GAM gives AgNiI4 (C2) a magnetization M of 0.00 μB per atom.